Computed values

## Al2O3-covered, arsenic-terminated In0.5Ga0.5As(001), As atom (bonded to 1 Ga at 2.42 Å, 2 Al at 2.45 to 2.63 Å and 1 In at 2.63 Å; 3.7 Å from the defect's centre; 1.0 Å into the In0.5Ga0.5As from the interface) at a regular As-As bond with added F (charge -1; 0.2 Å into the In0.5Ga0.5As from the interface) in a stack
DFT-HSE06 results
remark: one small model of the interface; the alloy is an ordered stand-in; the passivant doesn't stay bonded at the defect
IAO partial charge on As in the ground state: -0.31 e